With rVV10, we obtain for W4S5Se3 (space group Pm) a ⟨d⟩ from the W site to its 6 NNs of 2.527 Å.